DFT results

Task: estimate the a calculation of effective masses (r2SCAN on HSE06's structure, without spin-orbit coupling) result for SnWO4 (Pnna).
Answer: abs(E_c↑ − E_c↓) 0.00 eV, energy of the next band above the CBM at the same k-point, relative to the CBM 0.05 eV, smallest energy separation to the next band among states near the valence band maximum 0.00 eV, effective hole mass m_h* along the direction of smallest mass 2.48 mₑ, largest principal effective mass of holes 4.71 mₑ and absolute VBM offset between spin channels 0.00 eV